Calculated properties

Q: What does LC-ωPBE give for AgGa2PSe2 in I-4m2?
A: The theoretical smallest valence-to-conduction band gap at the same k-point is 6.057 eV.

Task: estimate the B1WC result for ordered AlP₀.₇₅Sb₀.₂₅ in Amm2, no. 38 (+2% uniaxial strain along [100], other dimensions held).
Answer: theoretical smallest valence-to-conduction band gap at the same k-point 1.386 eV

Q: What does DFT-PBEsol give for KRbS in F4̄3m, no. 216 (remark: without LO-TO splitting)?
A: The ω_max(Γ) is 155 1/cm.

Q: What does rVV10 give for FeAs₂O in Pmc2₁, no. 26 (-1.2% uniaxial strain along [100])?
A: The average volume per atom is 19 A^3/atom.

Task: estimate the DFT-r2SCAN result for Be2Zn4Se2TeS3 in Cm.
Answer: electron effective mass m* 0.21 m₀

Task: estimate the PET-MAD-S 1.6 (machine-learned potential) result for Zn₄BeTe₅ in I4̄m2, no. 119.
Answer: average volume per atom 27 A^3/atom

Task: estimate the Stillinger-Weber (force field) result for ZnCd₅SSe₅ in R3, no. 146 (-1% biaxial strain in the (0001) plane) (remark: without LO-TO splitting).
Answer: ω_max(Γ) 358 1/cm

Task: estimate the DFT-r2SCAN result for MgRb₂GeTe₄ in I4̄2m, no. 121 (+0.8% biaxial strain in the (100) plane).
Answer: c lattice constant 7.296 Å, ρ 4.451 g/cm3, mean nearest-neighbour distance 2.905 Å, minimum distance from Mg to its nearest neighbors 2.847 Å, longest Mg bond length in the first coordination shell 2.847 Å and relative change in the (100) interplanar spacing -0.468 %

Task: estimate the r2SCAN+SOC result for CdPb₂S₂Se in P3m1, no. 156.
Answer: average volume per atom 25 A^3/atom

Task: estimate the PET-MAD-S 1.6 (machine-learned potential) result for Hg₂Cd₃S₄Te in Imm2, no. 44 (remark: without LO-TO splitting).
Answer: ω_max(Γ) 265 1/cm

Task: estimate the DFT-HSE06 result for AgPdO₂ in Pmmm, no. 47 (-1% biaxial strain in the (001) plane) (remark: without LO-TO splitting).
Answer: ω_max(Γ) 561 1/cm

Task: estimate the PET-OMat-S (machine-learned potential) result for ordered W₀.₃₇₅Mo₀.₆₂₅ in Im3̄m, no. 229.
Answer: average volume per atom 16 A^3/atom

Task: estimate the DFT-HSE06 result for Ga₇P₃As₂Sb₂ in R3m, no. 160.
Answer: theoretical electronic band gap 0.3 eV

Task: estimate the DFT-PBEsol result for SrIrNiB2 in I-4m2.
Answer: average volume per atom 15 A^3/atom

Task: estimate the DFT-PBEsol result for Y₃As₂Bi in P3̄m1, no. 164 (+1.6% biaxial strain in the (0001) plane).
Answer: lowest optical-branch frequency at the BZ center (negative for an imaginary mode) 83.65 1/cm

Q: What does DFT-r2SCAN give for Tl₃TeBr in C2/m, no. 12 (+3% biaxial strain in the (100) plane, other dimensions held)?
A: The theoretical smallest valence-to-conduction band gap at the same k-point is 0.978 eV.

Q: What does TASK give for LaGeNO₂ in Imma, no. 74 (remark: doubtful)?
A: The hole effective mass (harmonic mean over directions) is 0.910 m₀.

Q: What does SCAN give for CuAuLaCa in F4̄3m, no. 216?
A: The ΔE_f is -0.6 eV per atom.

Q: What does DFT-HSE06 give for SrLi₄Sb₂ in R3̄m, no. 166?
A: The theoretical smallest valence-to-conduction band gap at the same k-point is 2.117 eV.

Q: What does DFT-r2SCAN give for AlIn₄P₄As in I4̄m2, no. 119?
A: The electron effective mass m* is 0.10 m₀.

Task: estimate the DFT-PBEsol result for SnGe₅ in P4̄m2, no. 115.
Answer: ΔE_f 0.0 eV per atom

Task: estimate the PET-OMat-S (machine-learned potential) result for V₂LuYO₈ in I4̄, no. 82 (remark: without LO-TO splitting).
Answer: ω_max(Γ) 802 1/cm

Task: estimate the DFT-r2SCAN result for PdLaGeN in P4/nmm, no. 129.
Answer: length of lattice vector a 3.982 Å, c lattice constant 8.864 Å, ρ 7.844 g/cm3 and mean nearest-neighbour distance 2.157 Å

Q: What does DFT-PBEsol give for LaZnGa2 in P4/mmm?
A: The directionally averaged resistivity–mean free path product is 15.07 10⁻¹⁶ Ω m², the ρλ perpendicular to the c-axis is 14.85 10⁻¹⁶ Ω m², the ρλ figure of merit for c-axis transport is 15.51 10⁻¹⁶ Ω m², the polycrystalline Poisson's ratio ν (Hill average) is 0.248, the polycrystalline P-wave velocity is 4.180 km s⁻¹ and the transverse elastic wave velocity in the polycrystal is 2.420 km s⁻¹.